DFT results

crystal	space group	system	method	remark	result
orthorhombic Cd₃SSeTe(100) surface	Imm2	t_film = 6.5 Å	WC	-	ionization potential 5.37 eV
monoclinic Ga₂B₅N₆As	Cm	point defect V_N⁰ (site 5 of 6), supercell size: 42 atoms	GGA-PBEsol	-	mean density of states in a window of roughly ±0.4 eV centred on EF 0.084 states/eV per atom
cubic MgAuIn	F4̄3m	-	MACE-MPA-0 (machine-learned potential)	without LO-TO splitting	highest Γ-point phonon frequency 177 cm-1
orthorhombic Cu₇Zn₂Ga₂	Imm2	-	HSE06	-	calculated band gap 0.00 eV